DFT results

1. B1 ThAs: r2SCAN+rVV10 D_calc 9.48 g/cm3, formation energy ΔEcp relative to the most competing phases -220 meV atom⁻¹, cohesive energy of the solid 6.35 eV atom⁻¹, Fermi-level density of states 0.64 per eV per atom
2. LaRh2Ge2 (I4/mmm): r2SCAN D_calc 8.71 g/cm3, formation energy ΔEcp relative to the most competing phases -48 meV atom⁻¹, cohesive energy of the solid 5.48 eV atom⁻¹, Fermi-level density of states 0.48 per eV per atom
3. K2Pt3Tl5 (P6/mmm, no. 191): r2SCAN D_calc 7.72 g/cm3, cohesive energy of the solid 3.11 eV atom⁻¹, Fermi-level density of states 0.314 per eV per atom
4. ThInPo (P4/nmm, no. 129): r2SCAN D_calc 9.83 g/cm3, formation energy ΔEcp relative to the most competing phases 38 meV atom⁻¹, cohesive energy of the solid 4.25 eV atom⁻¹, Fermi-level density of states 0.47 per eV per atom
5. Ce2N2Te (I4/mmm): r2SCAN D_calc 7.08 g/cm3, cohesive energy of the solid 5.75 eV atom⁻¹
6. B35 CoSn: r2SCAN D_calc 8.85 g/cm3
7. BiAs (R3m, no. 160): r2SCAN+rVV10 D_calc 8.47 g/cm3, formation energy ΔEcp relative to the most competing phases -50 meV atom⁻¹, cohesive energy of the solid 2.84 eV atom⁻¹, Fermi-level density of states 0.02 per eV per atom
8. SrZrO3 (Pnma, no. 62): r2SCAN D_calc 5.42 g/cm3, formation energy ΔEcp relative to the most competing phases -38 meV atom⁻¹, cohesive energy of the solid 6.79 eV atom⁻¹ [experiment: density 5.48 g/cm³]
9. ZnRe2O8 (P-3m1): r2SCAN D_calc 5.24 g/cm3, formation energy ΔEcp relative to the most competing phases -107 meV atom⁻¹, cohesive energy of the solid 5.32 eV atom⁻¹ [experiment: ZnRe2O8 (phase not stated): density 5.46 g/cm³]
10. B2 RuSi: PBEsol D_calc 8.70 g/cm3, Fermi-level density of states 0.13 per eV per atom [experiment: density 8.5 g/cm³ (β, B2)]
11. Y2O2(SO4) (I-42m, no. 121): r2SCAN D_calc 4.45 g/cm3, formation energy ΔEcp relative to the most competing phases 61 meV atom⁻¹, cohesive energy of the solid 6.03 eV atom⁻¹
12. Pd4Pb4GeAs (Cm, no. 8): r2SCAN+rVV10 D_calc 10.92 g/cm3, formation energy ΔEcp relative to the most competing phases 26 meV atom⁻¹, cohesive energy of the solid 4.03 eV atom⁻¹, Fermi-level density of states 0.33 per eV per atom
13. CsSbF6 (R-3, no. 148): r2SCAN+rVV10 D_calc 4.47 g/cm3, formation energy ΔEcp relative to the most competing phases -98 meV atom⁻¹, cohesive energy of the solid 3.95 eV atom⁻¹
14. Na3BS3 (C2/c): r2SCAN D_calc 2.04 g/cm3, formation energy ΔEcp relative to the most competing phases -64 meV atom⁻¹, cohesive energy of the solid 3.74 eV atom⁻¹
15. TlSi3As3 (Pbam, no. 55): r2SCAN+rVV10 D_calc 4.97 g/cm3, formation energy ΔEcp relative to the most competing phases -3 meV atom⁻¹, cohesive energy of the solid 3.81 eV atom⁻¹
16. Na2Y8Au9 (I4/mmm, no. 139): r2SCAN+rVV10 D_calc 9.53 g/cm3, formation energy ΔEcp relative to the most competing phases 45 meV atom⁻¹, cohesive energy of the solid 4.54 eV atom⁻¹, Fermi-level density of states 0.49 per eV per atom
17. LiNbB2O6 (P21): r2SCAN D_calc 2.88 g/cm3, cohesive energy of the solid 6.39 eV atom⁻¹
18. CsBa2PtAg4 (R-3m, no. 166): r2SCAN D_calc 6.62 g/cm3, formation energy ΔEcp relative to the most competing phases 71 meV atom⁻¹, cohesive energy of the solid 3.01 eV atom⁻¹, Fermi-level density of states 0.33 per eV per atom
19. MoO3 (Ima2, no. 46): r2SCAN+rVV10 D_calc 4.46 g/cm3, formation energy ΔEcp relative to the most competing phases 22 meV atom⁻¹, cohesive energy of the solid 5.71 eV atom⁻¹ [experiment: MoO3 (molybdite, orthorhombic, Pnma): density 4.692 g/cm³ (294 K); MoO3 (orthorhombic, Pnma): cohesive energy 2136 kJ/mol (atomization energy at 0 K)]
20. calcite-type GaBO3 (R-3c): r2SCAN+rVV10 D_calc 5.02 g/cm3, formation energy ΔEcp relative to the most competing phases -39 meV atom⁻¹, cohesive energy of the solid 5.98 eV atom⁻¹
21. MgCu (Pm-3m): r2SCAN D_calc 4.81 g/cm3, formation energy ΔEcp relative to the most competing phases 50 meV atom⁻¹, cohesive energy of the solid 2.86 eV atom⁻¹, Fermi-level density of states 0.28 per eV per atom
22. β-CoAl: PBE D_calc 6.15 g/cm3, formation energy ΔEcp relative to the most competing phases -174 meV atom⁻¹, cohesive energy of the solid 4.82 eV atom⁻¹, Fermi-level density of states 0.38 per eV per atom [experiment: density 6.14 g/cm³ (B2, from lattice parameters)]
23. Bi2MgO6 (P42/mnm, no. 136): r2SCAN D_calc 7.81 g/cm3, formation energy ΔEcp relative to the most competing phases 14 meV atom⁻¹, cohesive energy of the solid 3.98 eV atom⁻¹
24. cubic Hf3N4: r2SCAN D_calc 13.02 g/cm3, formation energy ΔEcp relative to the most competing phases 87 meV atom⁻¹, cohesive energy of the solid 7.25 eV atom⁻¹ [experiment: density 13.06 g/cm³ (cubic (c-Hf3N4))]